Computed values

At the r2SCAN+rVV10 level, Y-doped wurtzite Al₀.₆₇Sc₀.₃₃N with Y on 8.33% of cation sites ((0001) film, biaxial strain ε = -3%, one quasi-random cation arrangement in an Al₂₈Sc₁₆Y₄N₄₈ cell) shows an average Bader charge per Al atom of 2.49 e, an average Bader charge per Sc atom of 1.86 e, an average Bader charge per Y atom of 1.95 e and an average Bader charge per N atom of -2.24 e.

According to r2SCAN+rVV10, layered hexagonal (held flat) Al0.75Sc0.25N with compensating vacancies on 4.17% of the cation sites and compensating vacancies on 4.17% of the N sites (zero external stress, random alloy modelled by one Al₃₄Sc₁₂N₄₆ SQS) has an average Bader charge per Al atom of 2.51 e, an average Bader charge per Sc atom of 1.87 e and an average Bader charge per N atom of -2.34 e.